Task: estimate the the Boltzmann equation for a metal (on r2SCAN's electron-phonon coupling, with PBEsol's spin-orbit correction) result for hexagonal Zr₃C₂Bi [P6₃/mmc] (spin-orbit: if heavy).
Answer: resistivity due to electron-phonon scattering at 300 K 22.28 μΩ cm, phonon-limited resistivity at 300 K along the most conductive direction (r2SCAN, with any spin-orbit correction) 16.29 μΩ cm, r2SCAN electrical resistivity anisotropy ratio (max/min, including any SOC correction) 5.20, conduction-electron mean free path at 300 K calculated with r2SCAN plus any correction for spin-orbit interaction 7.2 nm, τ_Drude (300 K, r2SCAN, SOC-corrected where applicable) 9.5 fs and r2SCAN resistivity of a square wire of width 8 nm at 300 K, including any spin-orbit correction 25.7 μΩ cm

Task: estimate the r²SCAN result for the orthorhombic Re₂RhB(041) surface [Cmcm].
Answer: surface formation energy 2.83 J/m^2

Task: estimate the r2SCAN+rVV10 result for monoclinic Sn₅P₁₂S₅ [P2₁].
Answer: calculated bandgap energy 0.42 eV

Task: estimate the HSE result for BaSc2Te4 [Pnma].
Answer: calculated minimum vertical gap between the valence and conduction bands 1.10 eV

Q: What does r2SCANh, of the electrons alone, at long wavelengths give for Hg8ZrTi7O24 [R3]?
A: The refractive index (RI) is 2.516 and the birefringence is 0.038.

Task: estimate the r²SCAN result for the trigonal ScTi₂Ru₃(10-13) surface [P-3m1].
Answer: surface formation energy 2.70 J/m^2

Task: estimate the r²SCAN result for Sc2BiSe [P63/mmc].
Answer: net magnetization 0.00 μ_B/atom

Task: estimate the r²SCAN result for the tetragonal SrMg₂Pd₂(101) surface [I4/mmm].
Answer: workfunction 2.88 eV

Q: What does rev-vdW-DF2 give for rhombohedral SnGe₂Te₄ [R-3m]?
A: The mass density is 6.31 g/cm3, the formation energy with respect to competing phases is 33 meV/atom and the DOS at the Fermi level is 0.65 per eV per atom.

Task: estimate the r2SCAN+rVV10 result for the (10-1) face of triclinic (C₂H₆)(CH₄)(HCl)₂(PClF₂) [P1].
Answer: surface formation energy 0.06 J/m^2

Q: What does Boltzmann equation in PET-MAD, on a structure that the potential relaxed and DFT didn't give for monoclinic Rb₄Cd₄Zn₄Sn₃As₁₂ [C2/c] (temperature: 300)?
A: The average lattice thermal conductivity at 300 K from the Boltzmann transport equation with a machine-learned potential is 0.77 W m-1 K-1, the lattice thermal conductivity (LTC) along the highest-LTC direction, MLFF-based BTE, 300 K is 0.85 W m-1 K-1, the MLIP-BTE phonon thermal conductivity at 300 K, minimised over all directions is 0.71 W m-1 K-1, the max-to-min anisotropy ratio of the phonon thermal conductivity at 300 K from BTE calculations with a machine-learned force field is 1.19, the orientation-averaged phonon thermal conductivity at 300 K excluding phonon-isotope scattering (BTE with MLIP force constants) is 0.77 W m-1 K-1 and the mean ratio of phonon linewidth to phonon frequency at 300 K from the Boltzmann equation with MLIP force constants is 2.74 %.

Task: estimate the r²SCAN result for BeTiN2 [P3m1].
Answer: shear modulus 134 GPa and modulus of elasticity 339 GPa

Q: What does r²SCAN give for the cubic Mg₃GeN(111) surface [Pm-3m]?
A: The workfunction is 4.25 eV.

Task: estimate the HSE result for monoclinic AlWO₄ [C2/m].
Answer: calculated minimum vertical gap between the valence and conduction bands 2.39 eV and calculated fundamental gap including spin–orbit effects 2.32 eV

Q: What does r2SCAN+D4 give for the rhombohedral NbH(0001) surface [R-3m]?
A: The surface formation energy is 1.81 J/m^2.

Task: estimate the r2SCAN+rVV10 result for trigonal LuSi₃O [P-3m1] (temperature: 300).
Answer: Tr(κ_L)/3 of the isotopically pure material at 300 K (BTE, r2SCAN functional) 16.77 W m-1 K-1, 4-phonon to total scattering rate ratio for heat-carrying modes (phonon BTE, r2SCAN, 300 K) 4.5 % and phonon mean free path at 50% cumulative lattice thermal conductivity at 300 K (BTE, r2SCAN) 43.4 nm

Task: estimate the r²SCAN result for rhombohedral Li₄LuSc₃C₂O₄ [R-3m].
Answer: volume per atom 10.7 Å³/atom

Task: estimate the Boltzmann equation in r2SCAN result for MgO.
Answer: wave-like tunneling fraction of the lattice thermal conductivity at 300 K from the Boltzmann transport equation with r2SCAN 0.00 %, κ_ph anisotropy ratio (max/min, 300 K, r2SCAN-BTE) 1.00, lattice thermal conductivity along the least conductive direction at 300 K (BTE, r2SCAN) 58.11 W m-1 K-1, mean relative phonon linewidth at 300 K (BTE, r2SCAN) 0.70 % and average lattice thermal conductivity at 300 K from the Boltzmann transport equation with r2SCAN 58.11 W m-1 K-1
Measurements on it find a thermal conductivity of 37.7 W/(m K) (298 K).

Task: estimate the r²SCAN result for the (10-10) surface of V4SiC3 [P63/mmc].
Answer: workfunction 4.19 eV

Task: estimate the r²SCAN result for CsYFe4As4 [P4/mmm].
Answer: maximum on-site magnetic moment 2.73 μ_B, magnetization 0.00 T, magnitude of the spin polarization at the Fermi level 0.00 % and energy gain of the FM state over the most stable alternative spin configuration -94 meV per magnetic atom

Task: estimate the r2SCAN+U result for rhombohedral Na₃CaFe₂(PO₄)₃ [R-3c].
Answer: maximum on-site magnetic moment 3.47 μ_B

Q: What does Boltzmann equation in PET-MAD, on a structure that the potential relaxed and DFT didn't give for monoclinic BeGa₂O₄ [P2₁/m] (temperature: 300)?
A: The average lattice thermal conductivity at 300 K from the Boltzmann transport equation with a machine-learned potential is 19.06 W m-1 K-1, the lattice thermal conductivity (LTC) along the highest-LTC direction, MLFF-based BTE, 300 K is 32.15 W m-1 K-1, the MLIP-BTE phonon thermal conductivity at 300 K, minimised over all directions is 11.15 W m-1 K-1, the max-to-min anisotropy ratio of the phonon thermal conductivity at 300 K from BTE calculations with a machine-learned force field is 2.88, the orientation-averaged phonon thermal conductivity at 300 K excluding phonon-isotope scattering (BTE with MLIP force constants) is 19.33 W m-1 K-1 and the mean ratio of phonon linewidth to phonon frequency at 300 K from the Boltzmann equation with MLIP force constants is 0.92 %.

Task: estimate the r²SCAN result for the orthorhombic ZnSb₂(110) surface [Pna2₁].
Answer: surface formation energy 0.42 J/m^2

Q: What does r²SCAN give for tetragonal BaMg₄Cd₂ [P4₂/mnm]?
A: The shear modulus is 16 GPa and the modulus of elasticity is 41 GPa.